Simulation summary

r²SCAN+rVV10 predicts that the (111) surface of Na2Ga2GeS6 (Fdd2) has a surface energy of 0.5 J/m².

Boltzmann equation in r²SCAN predicts that Ti5Al2CN2 (R-3m, no. 166) (remark: without scattering by electrons; metallic, and in good metals electrons carry most of the heat; the lattice part leaves out scattering by electrons, so may be too high) has a ratio of the best direction's lattice thermal conductivity to the worst's at 300 K by the Boltzmann equation in r2SCAN of 2.49, a lattice thermal conductivity in its worst direction at 300 K by the Boltzmann equation in r2SCAN of 13.46 W/(m K), a mean lattice thermal conductivity at 300 K by the Boltzmann equation in r2SCAN of 26.83 W/(m K) and a mean lattice thermal conductivity in r2SCAN at 300 K in grains of 20 nm of 8.94 W/(m K).

r²SCAN+rVV10 gives KSc5Se8 (C2/m) a volume of 25 Å³ per atom.

DFT-HSE06 gives ZrGeTe3 (Pnma) a theoretical least direct gap of 0.41 eV and a theoretical band gap with spin-orbit coupling of 0.26 eV.

phonons at Γ and the response to a field (r²SCAN+rVV10) gives Sc2O2S (P63/mmc) a static permittivity, as AMSET was given it of 16.2 and a polar phonon's effective energy of 69 meV.

r²SCAN+rVV10 predicts that a (0 0 1)-oriented surface of Tl8S3Cl2 (C2/m, no. 12) has a surface energy of 0.3 J/m².

r²SCAN+D4 predicts that α-zinc pyrovanadate has a density of 4.02 g/cm³ and an energy above competing phases of -9 meV/atom.

DFT-r2SCAN gives the silver gallium aluminum telluride Ag2GaAlTe4 (I-4, no. 82) an electronic permittivity by r2SCAN of 8.67.

DFT-r2SCAN gives the Y-Ir-Ga compound Y2IrGa3 (Cm, no. 8) a root-mean-square Fermi velocity of 4.40 10⁵ m/s, a plasma frequency along a of 3.35 eV, a plasma frequency along b of 4.74 eV and a plasma frequency along c of 3.25 eV.

DFT-r2SCAN predicts that the (051) surface of Ag7Al3 (Amm2) has a surface energy of 0.9 J/m².

DD-r²SCANH with spin-orbit coupling gives Ca3GaAs3 (Pnma) an excess of the least direct gap over the band gap by DD-r2SCANH of 0.00 eV.

DFT-HSE06 predicts that the sodium strontium arsenide NaSrAs (P-62m, no. 189) has a theoretical band gap of 1.5 eV.

DFT-r2SCAN predicts that Al6C3N2 (R-3m, no. 166) has a theoretical band gap of 0.0 eV.

DFT-PBEsol gives Hf3SnO8 (P2) (temperature: 300, grain: 20) a lattice thermal conductivity along c at 300 K by the Boltzmann equation in PBEsol of 10.07 W/(m K).

rev-vdW-DF2 predicts that the yttrium bismuth telluride Y4Bi3Te (I4/mmm, no. 139) has a volume of 31 Å³ per atom.

DFT-HSE06 gives Ba3CoTa2O9 (P-3m1) (remark: without scattering by spins) a lattice thermal conductivity along a at 300 K by the Boltzmann equation in HSE06 of 5.37 W/(m K), a lattice thermal conductivity along b at 300 K by the Boltzmann equation in HSE06 of 5.37 W/(m K), a lattice thermal conductivity along c at 300 K by the Boltzmann equation in HSE06 of 4.35 W/(m K), a mean lattice thermal conductivity with one isotope of each element at 300 K by the Boltzmann equation in HSE06 of 5.05 W/(m K) and a lattice thermal conductivity in its best direction at 300 K by the Boltzmann equation in HSE06 of 5.37 W/(m K).

r²SCAN+rVV10 predicts that potassium strontium vanadate (Pnma, no. 62) has a magnetic moment of 0.0 μB per atom.

DFT-r2SCAN gives SmScO3 (Pnma) a lattice thermal conductivity in its best direction at 300 K by the Boltzmann equation in r2SCAN of 4.93 W/(m K).

DFT-PBEsol gives a (11-22)-oriented surface of AlB2-type tantalum diboride (P6/mmm, no. 191) a work function of 4.4 eV. In experiments on TaB2 (P6/mmm), the work function is 4.09 eV (298 K).

DFT-r2SCAN gives gadolinium bismuthide (P4/mmm, no. 123) a largest atomic moment of 7.39 μB, a magnetisation of 1.51 T, a size of the spin polarisation at Fermi level of 35 % and a lead of parallel spins over the best other order of 20 meV per magnetic atom.

DFT-r2SCAN gives BaSiO3 (P21/c) a shear modulus of 35 GPa and a Young's modulus of 90 GPa.

DFT-r2SCAN predicts that the barium chromium sulfide Ba3Cr2S6 (R-3c, no. 167) has a free path beyond which half of the heat is carried at 300 K by the Boltzmann equation in r2SCAN of 24.5 nm and a share of the heat-carrying phonons' scattering that is by four-phonon collisions at 300 K by the Boltzmann equation in r2SCAN of 4.5 %.

DFT-HSE06 predicts that the calcium dysprosium sulfide CaDy2S4 (I-42d, no. 122) (remark: 4f moments left out) has a magnetic moment of 0.0 μB per atom.

DFT-r2SCAN predicts that the strontium indium germanide Sr4In3Ge (Amm2, no. 38) has a volume of 34 Å³ per atom.

Boltzmann equation in r²SCAN gives Li2HgSiO4 (I-42m, no. 121) a share of the lattice thermal conductivity that is tunnelling between modes at 300 K by the Boltzmann equation in r2SCAN of 7.74 %, a ratio of the best direction's lattice thermal conductivity to the worst's at 300 K by the Boltzmann equation in r2SCAN of 1.55, a lattice thermal conductivity in r2SCAN at 300 K in the worst direction of 3.08 W/(m K), a mean width of the phonons, as a share of their frequency, at 300 K by the Boltzmann equation in r2SCAN of 3.25 % and a mean lattice thermal conductivity at 300 K by the Boltzmann equation in r2SCAN of 4.21 W/(m K).

DFT-r2SCAN gives LiInSiO4 (Pnma) (remark: without LO-TO splitting) a highest zone-center phonon of 1044 cm⁻¹.

DFT-r2SCAN gives Y2Mo2O7 (Fd-3m) a least plasma energy over polarisations of 1.50 eV, a ratio of the second-greatest to the greatest of the three principal plasma energies of 1, a share of sunlight that a flat surface absorbs of 80 %, a transmittance of daylight through a film 10 nm thick of 97 %, a plasmonic quality −ε1/ε2 at 633 nm of 0.00 and a reflectance at 633 nm of 8 %.

DFT-r2SCAN predicts that ScAl7N8 (Cm) has a formation energy of -1.6 eV per atom.

r²SCAN+rVV10 gives the Hg-Bi compound HgBi2 (P-3m1, no. 164) a density of 10.64 g/cm³, a cohesive energy of 1.86 eV/atom and a states at Fermi level of 0.28 per eV per atom.

DFT-r2SCAN predicts that the La-Rh-Pd compound La3Rh7Pd2 (R-3m, no. 166) has a theoretical band gap of 0.0 eV.

DFT-r2SCAN predicts that TiO (Fm-3m) has a formation energy of -2.5 eV per atom. In experiments on TiO (Fm-3m), the formation enthalpy is -519.7 kJ/mol (cubic, 298 K).

DFT-r2SCAN predicts that the (110) surface of Rb2Te5 (C2/m) has a surface energy of 0.1 J/m².